First-principles data

Formula & Symmetry & System & Method & Isomer shift against Ru metal (Ru) [mm/s] & Quadrupole coupling (Ru) [mm/s] & Field gradient Vzz (Ru) [×10²¹ V/m²] & Field gradient's asymmetry (Ru) \\
\hline
Dy$_{2}$RuB$_{6}$ & No. 55 & 99Ru Mössbauer spectrum & r2SCAN & -0.24 & -0.24 & -3.14 & 0.23 \\